- complex of one oxygen vacancy and 2 hydrogen atoms near the a-Al$_2$O$_3$/a-SiO$_2$ interface, 1.2 Å from interface 1 on the amorphous Al$_2$O$_3$ side: HISS (remark: one site in one model; the passivant doesn't stay bonded at the defect; includes a wider rearrangement of the stack; an unsure charge correction; the same calculation in HSE06 missed its lab check) trap energy E$_T$ − E$_V$ for the +4/+2 transition, with respect to the a-Al$_2$O$_3$ valence band 3.00 eV